Compound & Symmetry & System & Functional & Remark & Result \\
\hline
H-covered Ge(100)-(2×1) at 1 ML (one H per dimer atom) & - & reaction Ge-H* + Si2Cl6 → Ge-Cl* + SiH(SiCl3)Cl2 (ligand's swap with surface hydrogen; SiCl3 = trichlorosilyl), 1.28 nm² cell & r2SCAN+rVV10 & not checked against measurements & surface reaction barrier from the adsorbed reactant, E$_{act}$ 1.35 eV; E$_{TS}$ relative to separated reactants 0.85 eV; ΔE‡_rev (adsorbed products) 1.17 eV; effective energy barrier including the desorption step (largest climb from any state to any later state) 1.35 eV \\
wurtzite aluminum nitride & - & magnesium on the aluminum site next to magnesium on the aluminum site, charge +1, spin 3/2, about C1 symmetry, nucleus: Mg with 4 N at 1.97 to 2.12 Å, part of the defect, 2.09 Å from the atom with the most spin & r2SCAN on HSE06 geometries & - & C$_Q$(²⁵Mg) -16.0 MHz; N↑ − N↓ in the atom's Voronoi cell 0.042 electrons \\
ZnF$_2$(110) facet & - & ligand transfer F* + SnCl4 → Cl* + SnFCl3, which hands Cl to a top Zn atom (originally bonded to 5 F), 1.65 nm² cell & transition-state theory on rev-vdW-DF2//r2SCAN+rVV10 & r2SCAN+rVV10 missed its lab check on barriers; a higher saddle may lie on the way; the products lie above the transition state & log10 of the kinetic constant in s⁻¹ for the adsorbed molecule passing over the barrier at 150 °C 10.3; log10 of the kinetic constant in s⁻¹ for the adsorbed molecule passing over the barrier at 250 °C 10.6; log10 of the kinetic constant in s⁻¹ for the adsorbed molecule passing over the barrier at 350 °C 10.8 \\
HfZrO4 & Pc & Sb on Hf's site, net spin 1 μB at charge -2 and 0 μB at charge -3, in a metastable form at charge -3 & HISS & one charge is never the lowest (negative U); the same atoms are lower as another defect; this method missed its lab check & (2-/3-) thermodynamic transition level above the valence band edge 5.63 eV; (2-/3-) thermodynamic transition level below the conduction band edge 0.86 eV \\
(001)-oriented polar orthorhombic ZrO$_2$ (space group Pca2_1) between short-circuited (0001)-oriented ruthenium electrodes & - & 8 cation planes thick, hcp Ru strained to fit the film, abrupt single-domain model, polarization counted from cubic fluorite, polarized from bottom to top, with one O moved from the film's outermost layer into the electrode at the bottom interface, one per 80 Å², neutral cell, planes counted from the interface that the polarization points away from & r2SCAN+rVV10 & not checked against measurements; the electrode is strained by up to 5.5% & N(E$_F$) in cation plane 1 0.055 per eV per cation; N(E$_F$) in cation plane 2 0.0033 per eV per cation; N(E$_F$) in cation plane 3 0.00019 per eV per cation; N(E$_F$) in cation plane 4 1.6e-05 per eV per cation; N(E$_F$) in cation plane 5 4.5e-05 per eV per cation; N(E$_F$) in cation plane 6 0.00052 per eV per cation \\
α-cristobalite SiO$_2$(101) surface with 4.9 single silanols/nm² & - & etch step (*O)ZrF3 + HCl(g) → *OH + ZrClF3(g) (HCl breaking the last Zr-O back bond; once the site has reacted with 2 HF; Zr in place of the reacting Si atom; the site also has a dative bond to *OH), 1.63 nm² cell & transition-state theory on rev-vdW-DF2//r2SCAN+rVV10 & r2SCAN+rVV10 missed its lab check on barriers; the products lie above the transition state & log10 reaction rate (s⁻¹ per free site, from gas, 1 Torr, 25 °C) -2.7; log10 reaction rate (s⁻¹ per free site, from gas, 1 Torr, 250 °C) -0.7; log10 reaction rate (s⁻¹ per free site, from gas, 1 Torr, 600 °C) 0.5; log base 10 of the per-second reaction rate constant of the adsorbed species at 25 °C 3.2; log base 10 of the per-second reaction rate constant of the adsorbed species at 250 °C 7.0; log base 10 of the per-second reaction rate constant of the adsorbed species at 600 °C 9.1 \\
Si(100)-2×1 fully covered by F-Si-Si-F dimers & - & one impact of a neutral 35 eV Ar atom, incident along the normal, aimed at a point 0.1 Å from the highest atom, which is F, on a line that passes 0.11 Å from F 1.5 Å above the top and 0.60 Å from Si at the top, slab at 0 K, depths below the host's highest atom, negative above it & r2SCAN molecular dynamics & one trajectory, not a mean & r(projectile–nearest atom) at t = 1 fs 3.22 Å; r(projectile–nearest atom) at t = 6 fs 2.57 Å; r(projectile–nearest atom) at t = 11 fs 1.94 Å; r(projectile–nearest atom) at t = 16.6 fs 1.45 Å; r(projectile–nearest atom) at t = 19.4 fs 1.41 Å; r(projectile–nearest atom) at t = 32.2 fs 2.37 Å \\
polar orthorhombic Hf$_{0.25}$Zr$_{0.75}$O$_2$ (space group 29) with cation-site Gd at 6.25% and compensating O vacancies on 1.56% of the O sublattice & - & stress-free, one quasi-random Zr23Hf7Gd2O63 cell, uniform polarization reversal with oxygen crossing the cation planes, through Pbcm & DFT-LDA & the same calculation in r2SCAN+rVV10 missed its lab check; real films switch at far lower fields & forward-switching intrinsic E$_c$, from the steepest gradient of the energy–polarization path 16.7 MV/cm; intrinsic switching field from the maximum slope of the energy path, backward 15.9 MV/cm \\
C & Fd-3m & B on C's site next to Be on C's site, charge 0, spin 1/2, about Cs symmetry, nucleus: Be with 3 C at 1.60 to 1.68 Å and 1 B at 2.03 Å, part of the defect, 1.68 Å from the atom with the most spin & HSE06 hybrid DFT & probably depends on the cell's size & ⁹Be Fermi contact parameter 3.43 MHz; ⁹Be anisotropic hyperfine parameter b (A∥ = a + 2b) -3.58 MHz; beryllium-9 nuclear quadrupole coupling constant (NQCC) 2.85 MHz; EFG asymmetry (V$_{xx}$ − V$_{yy}$)/V$_{zz}$ 0.76; N↑ − N↓ in the atom's Voronoi cell 0.089 electrons; spin-up minus spin-down s occupation in the atom's PAW sphere -0.001 electrons \\
monoclinic HfO2 & P21/c & Al on Hf's site next to W on Hf's site, charge 0, spin 1/2, about C1 symmetry, nucleus: O with 1 W at 1.99 Å and 2 Hf at 2.09 to 2.15 Å, 1.99 Å from the atom with the most spin & r2SCAN on HSE06 geometries & in a test radical the isotropic part was over 25% off the all-electron value & ¹⁷O A$_{iso}$ -4.25 MHz; ¹⁷O anisotropic hfi parameter (A∥ − a)/2 -4.52 MHz \\
the reaction Rh(acac)2* → Rh(CH3C(O)CHC(CH2)O)(acac)* + H* on Rh(100) & - & acac: acetylacetonate & optB88-vdW//rev-vdW-DF2 & this method puts whole depositions too far uphill & reaction energy with each species adsorbed separately -0.35 eV \\
an O vacancy with added F near the interface of amorphous Al2O3 on bixbyite In2O3(001) & - & 0.0 Å into the amorphous Al2O3 from interface 2 & HSE06 hybrid DFT & one site in one model; includes a wider rearrangement of the stack; a lower structure may be missing; not checked against measurements & energy of the passivation reaction (products minus reactants), with the atomic chemical potential set by F$_2$ molecules and E$_F$ at the centre of the gap of bixbyite In$_2$O$_3$ -3.74 eV; passivation reaction energy (negative if exothermic) from HF, releasing 1/2 H2 (Fermi level at mid-gap of bixbyite In2O3) -0.84 eV \\